First-principles data

## trigonal GaAlNAs (P3m1), (11-20)-oriented surface, 7.0 Å thick film
PBEsol results
electron affinity (EA): 3.99 eV

## α-quartz-type beryllium fluoride, (0001)-oriented surface, 7.0 Å thick film
HSE06@PBE results
electron affinity (EA): 2.12 eV

## TlGaPAs (P3m1), (11-20) surface, 6.1 Å film
LDA results
electron affinity (EA): 4.86 eV

## CdCl2 (R-3m), sheet, 2 layers
LDA results
electron affinity (EA): 4.56 eV

## tetragonal KZnBi (P4/nmm), (1 0 0)-oriented surface, 4.7 Å thick film
HSE06+D3(BJ) results
electron affinity (EA): 2.53 eV

## trigonal ZrSSe (P3m1), atomically thin sheet, 1 layer thick
HSE06@PBE results
electron affinity (EA): 4.66 eV

## CsICl2 (R-3m), (11-20) surface, 9.0 Å film
PBE+D3(BJ) results
electron affinity (EA): 3.66 eV

## SnPb3O4, atomically thin sheet
HSE06 results
remark: doubtful
electron affinity (EA): 2.37 eV

## monoclinic SnSSe (Cm), atomically thin sheet, 1 layer thick
PBE+D3(BJ) results
remark: doubtful
electron affinity (EA): 5.12 eV

## Si3GeSn2 (Cm), (010) surface, 8.2 Å film, hydrogen-capped
PBEsol results
electron affinity (EA): 3.68 eV

## indium nitride (InN), (11-20)-oriented surface, 9.0 Å thick film
B3LYP results
electron affinity (EA): 4.62 eV
lab value: InN (P63mc): electron affinity = 5.8 eV (approximate)

## orthorhombic Cu2GaAlO4 (Pnnm), (0 0 1)-oriented surface, 5.8 Å thick film
LAK results
electron affinity (EA): 3.46 eV

## diamond cubic Si (Fd-3m), (110) surface, 11.5 Å film, hydrogen-capped
vdW-DF-cx results
electron affinity (EA): 3.80 eV

## Sr2PdO3, (001)-oriented slab, approximately 13 Å thick
PBEsol results
electron affinity (EA): 2.59 eV

## wurtzite cadmium selenide, (10-10)-oriented surface, 11.2 Å thick film
PBE results
electron affinity (EA): 4.46 eV
lab value: CdSe (P63mc): electron affinity = 4.95 eV (approximate value)

## MoWP2Br2, atomically thin sheet
r2SCAN results
remark: doubtful
electron affinity (EA): 3.02 eV